{"formula": "GB diffusion of Se in the Σ5 (210)[001] symmetric tilt GB of fcc Ag", "xc": "PBEsol", "remark": "the same calculation in r2SCAN missed its lab check", "energy of the substitutional Se above the most stable state of Se there [eV]": 0.00, "energy of the Se interstitial or interstitialcy above the most stable state of Se there [eV]": 0.37}
{"formula": "amorphous mixed oxide of indium, gallium and zinc in the atomic proportions 3:2:1", "case": "In atom (bonded to 6 O; to 5 O without the defect; 3.95 Å from the defect) at interstitial H (charge -1; as a hydroxyl; nearest metals Zn at 2.6 Å, Ga at 2.6 Å, In at 2.8 Å, Ga at 2.9 Å and Zn at 3.3 Å)", "xc": "HSE06 on r2SCAN geometries", "remark": "such values missed their lab check, which had only other elements; a learned potential made the glass; metals trap two of the electrons, and in HSE06 such forms are almost never as stable as charge +1; includes a lasting rearrangement of the glass", "quadrupole coupling C_Q of ¹¹⁵In [MHz]": 236}
{"formula": "vacuum-separated ZrO2 (100) slab containing 6 cation planes and constructed from the non-centrosymmetric orthorhombic structure (space group Pca2_1)", "case": "polar along c, each face carrying 1 × 2 F in place of 1 O per 26 Å²", "xc": "one-shot HSE06 on r2SCAN+rVV10 orbitals and geometries", "remark": "not checked against measurements", "surface energy (mean of both faces, relative to the crystal and free HF and H2O at 0 K) [J/m2]": -0.12, "energy relative to the bulk monoclinic (P21/c) phase and free HF and H2O at 0 K [meV per cation]": 29.6, "energy of the crystal that it was cut from relative to the bulk monoclinic (P21/c) phase [meV per cation]": 62.4, "energy change from the bare film (per O replaced by 2 F, taking up HF and giving off H2O, negative if favorable) [eV]": -2.401, "change in ionisation energy from the bare film (from the bulk band edge, mean of both faces) [eV]": 0.40}
{"formula": "tetragonal Ge2LaRh2", "sg": "I4/mmm", "case": "DFT-r2SCAN optimised crystal structure", "xc": "PBEsol + Boltzmann transport with a constant mean free path", "remark": "not checked against measurements", "transverse orbital magnetoresistance Δρ/ρ (averaged over three axes, with field times mean free path at 100 T nm) [%]": 0.76, "transverse orbital magnetoresistance Δρ/ρ (averaged over three axes, with field times mean free path at 1000 T nm) [%]": 25, "longitudinal orbital magnetoresistance Δρ/ρ (averaged over three axes, with field times mean free path at 100 T nm) [%]": 0.29, "longitudinal orbital magnetoresistance Δρ/ρ (averaged over three axes, with field times mean free path at 1000 T nm) [%]": 12}
{"formula": "hydroxylated m-HfO2(001) [7.6 bridging OH nm⁻²]", "case": "etch step *Hf + *OH + HI(g) → *Hf-I + H2O(g) (HI turning OH into H2O), A = 1.06 nm² per surface cell", "xc": "rev-vdW-DF2//r2SCAN+rVV10", "remark": "not checked against measurements; a barrierless path may exist", "activation barrier (from the adsorbed state) [eV]": 0.11, "transition-state energy (relative to the separated reactants) [eV]": -0.27, "reverse barrier (from the adsorbed products) [eV]": 0.53, "overall barrier (largest rise from any state to a later one, desorption included) [eV]": 1.04}
{"formula": "amorphous mixed oxide of indium, gallium and zinc in the atomic proportions 2:1:1", "case": "O atom (neighbours Zn at 1.97 Å (which has 4 O), In at 2.13 Å (5 O), In at 2.19 Å (5 O), In at 2.22 Å (5 O)), non-defective cell, melt-quench realization 1", "xc": "LAK ΔSCF on r2SCAN geometries", "remark": "not checked against measurements; a learned potential made the glass", "core-level O 1s binding-energy shift (relative to its element's mean in the defect-free film) [eV]": 0.46}
{"formula": "bare (100) face of MgO", "case": "Si atom (in C3H9Si; bonded to 3 C, and to O of the surface) of reacted SiMe3Cl (split into C3H9Si (on O) and Cl (on Mg)), surface concentration Γ = 0.71 nm⁻²", "xc": "r2SCAN+rVV10", "remark": "other products may be lower", "shortest bond length Si-C [Å]": 1.86, "longest bond length Si-C [Å]": 1.87, "bond length Si-O (to the surface) [Å]": 1.69, "height above the adsorbate-free surface's top heavy atom [Å]": 2.2}
{"formula": "a-InGaZnO4 at a low density of 4.75 g/cm³", "case": "Zn atom (neighbours O at 1.88, 1.98, 2.00 and 2.08 Å; nearest metal Ga at 2.87 Å), non-defective cell, melt-quench realization 7", "xc": "LAK ΔSCF on r2SCAN geometries", "remark": "not checked against measurements; a learned potential made the glass", "core-level Zn 2p binding-energy shift (relative to its element's mean in the defect-free film) [eV]": -0.27}
{"formula": "gas-phase reaction Cu(hfac)(N2) → Cu(hfac) + N2", "case": "hfac: hexafluoroacetylacetonato", "xc": "a collision-limit estimate on r2SCAN-D4//PBE0-D3(BJ)", "remark": "not checked against measurements", "log10 of an upper bound on the high-pressure rate constant in s⁻¹ (200 °C)": 4.1, "log10 of an upper bound on the high-pressure rate constant in s⁻¹ (300 °C)": 6.3, "log10 of an upper bound on the high-pressure rate constant in s⁻¹ (400 °C)": 7.9}
{"formula": "the gas-phase reaction CoF3 → CoF2 + F", "xc": "PBE0-D3(BJ)", "Co-F distance to the leaving ligand in the reactant [Å]": 1.716, "total Wiberg-Mayer bond order to the leaving ligand": 0.64, "relaxed force constant of the bond that breaks [N/m]": 449, "Bader charge on the leaving ligand in the reactant [e]": -0.61, "electronic dissociation energy to unrelaxed fragments [kJ/mol]": 358}
{"formula": "short-circuited W(110)/Hf0.5Zr0.5O2(001)/W(110) capacitor with a polar Pca2_1 film", "case": "8 cation planes thick, ordered alloy, bcc W strained to fit the film, abrupt single-domain model, polarization counted from cubic fluorite, polarized from bottom to top, with one O moved from the film's outermost layer into the electrode at the top interface, one per 79 Å², neutral cell", "xc": "RPBE on r2SCAN+rVV10 geometries", "remark": "not checked against measurements; an unfinished lab check has two electrodes in the wrong order", "energy to move that O into the electrode [eV]": 3.34}
{"formula": "amorphous Ga2O3", "case": "O atom (bonded to 3 Ga; 3.87 Å from the defect) at interstitial H (charge -1; as H on metal; nearest metals Ga at 1.6 Å, Ga at 2.8 Å, Ga at 2.9 Å, Ga at 3.0 Å and Ga at 3.2 Å)", "xc": "r²SCAN", "remark": "not checked against measurements; a learned potential made the glass; usually not the lowest form at this charge; without the cell's charged background, about 0.2 eV higher per unit of positive charge; with the core hole its sign may differ", "initial-state O 1s binding-energy shift (relative to its element's mean in the defect-free film) [eV]": 0.39, "initial-state O 1s binding-energy shift (relative to the same atom without the defect) [eV]": 0.09}
{"formula": "beta-silicon nitride", "case": "Sn replacing Si, charge -1, spin 1/2, about Cs symmetry, nucleus: Si with 4 N at 1.67 to 1.76 Å, 3.02 Å from the atom with the most spin, mean of 2 alike", "xc": "r2SCAN on HSE06 geometries", "remark": "this charge is never the stable one", "net spin on the atom (in its Voronoi cell) [electrons]": 0.006}
{"formula": "the reaction Ru(C6H6)(chd)(g) + 6 N2H4(g) → Ru(s) + 12 HCN(g) + 13 H2(g)", "case": "chd: 1,3-cyclohexadiene", "xc": "ωB97M(2) with measured sublimation enthalpies", "remark": "the same calculation in ωB97M-V missed its lab check", "reaction enthalpy at 298 K [eV]": 8.70}
{"formula": "loss of one H atom from adsorbed OCHC(O)O to the Cu(111) surface, leaving OC(O)CO* and H*", "xc": "rev-vdW-DF2", "remark": "this method missed its lab check", "activation barrier from the adsorbed reactant [eV]": 1.16}
{"formula": "In-Zn-O in the amorphous phase (In:Zn at. ratio 1:3)", "case": "Zn atom (bonded to 4 O; 3.85 Å from the defect) at an O vacancy holding two H (charge 0; as two H on metals; the missing O was bonded to 1 In and 3 Zn; nearest metals Zn at 1.9 Å, Zn at 2.1 Å, Zn at 2.2 Å, In at 2.3 Å and Zn at 3.0 Å)", "xc": "LAK on r2SCAN geometries", "remark": "such values missed their lab check; a learned potential made the glass", "quadrupole coupling C_Q of ⁶⁷Zn [MHz]": 25.5}
{"formula": "cleavage of adsorbed cyclo[CH(SiI)CHCHCHCH] into adsorbed cyclopentadienyl and adsorbed SiI on the Si-terminated CoSi2(111) surface", "xc": "RPBE//rev-vdW-DF2", "remark": "not checked against measurements", "reaction energy (each species adsorbed separately) [eV]": -0.29}
{"formula": "the reaction RhCp(CO)2(g) + 15/2 H2(g) → Rh(s) + 2 CO(g) + 5 CH4(g)", "xc": "ωB97M-V with measured sublimation enthalpies", "remark": "this method missed its lab check", "reaction enthalpy at 298 K [eV]": -5.24}
{"formula": "step TiHF3* + H* → TiF3* + H2* on the Al-terminated γ-TiAl(110) surface", "xc": "harmonic transition-state theory on r2SCAN+rVV10//rev-vdW-DF2", "remark": "the same calculation in rev-vdW-DF2 missed its lab check on barriers; the energy of spin polarization is rev-vdW-DF2's; the saddle is only one stage's, and another may be higher; DFT didn't follow the whole path; the slab's lower magnetic state isn't used", "log10 of the backward rate constant in s⁻¹ (300 °C, per site at unit coverages)": 9.4}
{"formula": "a-SiO2 (4.1 OH/nm²)", "case": "reaction O-H* + RuCp2 → O-Ru(C5H5)* + CpH (RuCp2 = bis(cyclopentadienyl)ruthenium) at a full inhibitor layer of bis(dimethylamino)dimethylsilane (bound by SiMe2(NMe2)2 + H* → SiC4H12N* + C2H7N; 2.1 per nm²), lateral cell area 1.45 nm², under 10 Pa of gas", "xc": "transition-state theory on optB88-vdW//r2SCAN+rVV10", "remark": "not checked against measurements; an unconfirmed saddle; one patch of a glass that a learned potential made; the separated products may be too high; the slab has a lower form; with estimated vibrations", "log10 of the net rate per site in s⁻¹, ignoring competing reactions (150 °C)": -18.6, "log10 of the net rate per site in s⁻¹, ignoring competing reactions (250 °C)": -14.4, "log10 of the net rate per site in s⁻¹, ignoring competing reactions (350 °C)": -11.9}
{"formula": "2 QL α-In2Se3 film (octahedral sides out, tetrahedral sides in) sheared from AcBbA BcCaB to AcBbA CaAbC stacking order", "case": "biaxial strain of -2%, stacking sequence read from the bottom up, capital letters denote anions", "xc": "r2SCAN+rVV10", "remark": "not checked against measurements; a layer's own planes slip at some shifts, so it may keep its form only by symmetry", "energy of a shear domain wall (Frenkel-Kontorova model) [eV/nm]": 0.637, "energy of a tensile domain wall (Frenkel-Kontorova model) [eV/nm]": 1.197, "width of a tensile domain wall (Frenkel-Kontorova model) [nm]": 7.35}
{"formula": "NbAl3", "sg": "I4/mmm", "case": "O migration by the interstitial mechanism", "xc": "PBEsol on rescaled r2SCAN geometries", "remark": "not checked against measurements", "migration barrier for diffusion within the (001) plane (without zero-point energy) [eV]": 0.65, "migration barrier for diffusion within the (001) plane (with zero-point energy from r2SCAN) [eV]": 0.65}
{"formula": "wurtzite GaN with 25% Sc on the cation sublattice, the Sc atoms occupying only every other basal plane", "case": "fully relaxed Ga36Sc12N48 supercell", "xc": "r2SCAN+rVV10", "remark": "this method missed its lab check", "optical permittivity perpendicular to c": 5.76, "optical permittivity along c": 5.77}
{"formula": "amorphous mixed oxide of indium, gallium and zinc in the atomic proportions 2:2:1", "case": "O atom (bonded to 1 In, 1 Ga and 2 Zn; 2.98 Å from the defect) at interstitial H (charge -1; as a hydroxyl; nearest metals In at 2.5 Å, In at 2.7 Å, Ga at 2.8 Å, In at 2.8 Å and In at 2.9 Å)", "xc": "LAK on r2SCAN geometries", "remark": "such values missed their lab check; a learned potential made the glass; metals trap two of the electrons, and in HSE06 such forms are almost never as stable as charge +1", "quadrupole coupling C_Q of ¹⁷O [MHz]": 2.18}
{"formula": "gaseous Si(NHtBu)", "case": "name: (tert-butylamido)silicon", "xc": "ωB97M-V//ωB97X-D3(BJ)", "Si 3p share of the orbital emptied by vertical ionization [%]": 93, "root-mean-square radius of the orbital emptied by vertical ionization [Å]": 1.8}
{"formula": "aqueous conversion of [Fe(C3H2O4)2(H2O)2]⁻ (octahedral, sextet, ligand bound by 4 carboxyl O) to [Fe(C3H2O4)2(H2O)]⁻ (trigonal bipyramidal, sextet, ligand bound by 4 carboxyl O)", "case": "balanced by liquid water; ligand, in any protonation state: malonate", "xc": "r2SCAN-D4/SMD//B3LYP-D4 with no outer waters", "remark": "not checked against measurements", "standard Gibbs energy change at 25 °C [kJ/mol]": 14.9}
{"formula": "HfNCl3 adsorbed on the Hf/N-terminated HfN(100) surface", "xc": "rev-vdW-DF2", "net Bader charge on the adsorbate [e]": -1.48, "work function change on adsorption (one adsorbate per 1.03 nm²) [eV]": 1.11, "highest harmonic wavenumber of the adsorbate [cm-1]": 750}
{"formula": "hexagonal tungsten carbide", "sg": "P-6m2", "case": "unsupported Ø 0.87 nm nanowire with [0001] axial orientation, made, longitudinal transport at 300 K, one 16-atom W8C8 unit per period", "xc": "PBEsol on rescaled r2SCAN geometries", "remark": "not checked against measurements", "ballistic conductance (Fermi level shifted by -0.2 eV) [G₀]": 9.56, "ballistic conductance (Fermi level shifted by -0.1 eV) [G₀]": 8.08, "ballistic conductance (Fermi level shifted by +0.1 eV) [G₀]": 9.08, "ballistic conductance (Fermi level shifted by +0.2 eV) [G₀]": 7.11}
{"formula": "rutile TiO2 with 2 Al_Ti and 1 V_O per 8-f.u. cell", "case": "lowest-energy config. found, (101) film, ε_biaxial = -2%, SG P1, ideal rutile a, b, c axes", "xc": "PBEsol", "remark": "not checked against measurements; undoped rutile TiO2 comes out much too soft; includes local shifts around the defects", "mean polar displacement of Ti along a [Å]": 0.032, "mean polar displacement of Ti along b [Å]": 0.034, "mean polar displacement of Ti along c [Å]": 0.046, "ionic polarization from formal charges [μC/cm²]": 11.6}
{"formula": "hexagonal BLiPt3", "sg": "P-62m", "case": "DFT-r2SCAN optimised crystal structure", "xc": "r2SCAN + Boltzmann transport with a constant mean free path", "remark": "not checked against measurements", "transverse orbital magnetoresistance Δρ/ρ (averaged over three axes, with field times mean free path at 100 T nm) [%]": 2.5, "transverse orbital magnetoresistance Δρ/ρ (averaged over three axes, with field times mean free path at 1000 T nm) [%]": 64, "longitudinal orbital magnetoresistance Δρ/ρ (averaged over three axes, with field times mean free path at 100 T nm) [%]": 1.2, "longitudinal orbital magnetoresistance Δρ/ρ (averaged over three axes, with field times mean free path at 1000 T nm) [%]": 27}
{"formula": "clean strained-Si (001) surface (2×1, +1.5% in-plane strain)", "case": "reaction S (adatom) + Si (top layer) → S (top layer) + Si (adatom) (an adatom's exchange into the top layer), lateral cell area of 2.44 nm²", "xc": "rev-vdW-DF2//r2SCAN+rVV10", "remark": "not checked against measurements; a bare dimer is flat rather than buckled in some state; a higher saddle may lie on the way; a structure isn't fully relaxed; its electronic state is in doubt; on this stretched face a flat dimer may be lower; the path was followed in a higher electronic state", "activation barrier [eV]": 1.57, "reverse barrier [eV]": 0.63}
{"formula": "SiCl4 adsorbed on the Ir(111)(2×2)-O surface with O in fcc hollows at 1/4 ML", "case": "coverage 0.98 per nm², reacted: split into SiCl3 (on Ir and O) and Cl (on Ir), 1 Si-Cl bond opened", "xc": "rev-vdW-DF2", "remark": "not checked against measurements; other products may be lower", "reactive adsorption energy from the gas (negative if exothermic) [eV]": -1.85}